| formula | case | theory | remark | result |
|---|---|---|---|---|
| slab model of the orthorhombic Pca21 HfO2 (101) surface (free-standing, 8 cation layers) | polar axis [001], adsorbed species: OH⁻ (positive face) and H⁺ (negative face), 2 each per 36 Å² | r2SCAN+rVV10 | not checked against measurements | percentage change from bulk in the separation of cation layers 7 and 8 (labelled from the positively polarised face) -6.9 % |
| (101) face of alpha-cristobalite SiO2 carrying 4.9 hydroxyls per square nanometre as single silanols | C atom (in a molecule with no bond to the surface; bonded to 3 F and C) of intact adsorbed CF3COOH, 0.61 nm⁻² coverage | r2SCAN ΔSCF on r2SCAN+rVV10 geometries | its lab check passed, but had no case like this | C 1s core-level binding energy (CLBE, from the surface's pre-adsorption vacuum level, aligned to one measured peak) 298.63 eV |